crystal, space group, method, calculated band gap [eV]
ordered SrSe0.75Te0.25, I4/mmm, DFT (PBEsol), 1.88